r2SCAN molecular dynamics run on clean (110) surface of In0.5Ga0.5As, recoil ejection of As from the surface, kick 25° from the outward normal at a random open azimuth to the As atom, which has 2 As-In and 1 As-Ga bonds to the surface and is outermost, 1.46 nm² cell at 0 K, one trajectory after a recoil of 7.719 eV finished: height gained by the arsenic atom after 13.31 fs = 0.53 angstrom, height gained by the arsenic atom after 26.93 fs = 1.01 angstrom, height gained by the arsenic atom after 46.17 fs = 1.57 angstrom, height gained by the arsenic atom after 65.87 fs = 2.04 angstrom, height gained by the arsenic atom after 91.4 fs = 2.56 angstrom, height gained by the arsenic atom after 119.95 fs = 3.05 angstrom